Calculated properties

| Crystal | System | Method | Remark | Thermochemical threshold energy at 0 K [eV] |
|---|---|---|---|---|
| gas-phase ion-pair dissociation e⁻ + CF$_2$ClCF$_2$Cl → CF$_2$ClCFCl⁺ + F⁻ + e⁻ | parent molecule: 1,2-dichlorotetrafluoroethane | PBE0-D3(BJ)//ωB97X-D3(BJ) | not checked against measurements | 10.23 |
| gas-phase dissociative electron attachment e⁻ + TaO(OMe)3 → TaO(OMe)2⁻ + OCH3 | - | r2SCAN-D4//ωB97X-D3(BJ) | not checked against measurements | 3.96 |